1. Cu2ZnTiSe4 (I-42m): PBE (remark: without LO-TO splitting) maximum zone-center phonon frequency (no LO-TO splitting) 305 cm^-1
2. cubic NbSrO3: PET-MAD-S 1.6 (machine-learned potential) (remark: without LO-TO splitting) maximum zone-center phonon frequency (no LO-TO splitting) 639 cm^-1
3. Hf4CN3 (Pmmm, orthorhombic): SevenNet-l3i5 (machine-learned potential) volume per atom 11.9 Å³/atom
4. zirconium nitride (Fm-3m, cubic), with the lattice vectors of TiN: MACE-MPA-0 (machine-learned potential) B_0 677 GPa; vs experimental value: unstrained ZrN (cubic rocksalt, Fm-3m): bulk modulus = 249 GPa
5. B2AlSb3 (Imm2, orthorhombic): MACE-MPA-0 (machine-learned potential) volume per atom 21.6 Å³/atom
6. Ti5CN4 (Immm, orthorhombic), [001] axis strained uniaxially by -0.8%: CHGNet 0.3.0 (machine-learned potential) energy relative to the unstrained structure 0.420 meV per atom, uniaxial stress (+ tensile, − compressive) -1.731 GPa
7. GaAg4Mn2Si (R-3m, rhombohedral): PET-OMat-S (machine-learned potential) lowest q = 0 optical phonon frequency ν_opt (minus sign if imaginary) 42.06 cm^-1
8. VTi3C2N2 (Cm, monoclinic), -1.2% biaxial strain parallel to (001): GFN1-xTB (tight binding) volume per atom 8.8 Å³/atom
9. BaBrI, 2D sheet: PW91 (remark: doubtful) ionization potential (IP) 7.12 eV
10. zinc tin arsenide (P-4m2, tetragonal): SevenNet-l3i5 (machine-learned potential) Debye temperature (elastic) 214.5 K; vs experimental value: ZnSnAs2 (I-42d): Debye temperature = 271 K (from data near 4 K, thermal conductivity)
11. PtNiSi2 (Pmn21), +1.5% uniaxial strain along [010]: CHGNet 0.3.0 (machine-learned potential) volume per atom 13.9 Å³/atom
12. Al6PAs3Sb2 (P3m1, trigonal), at p = 4 GPa: PBE dilatation ΔV/V -5.618 %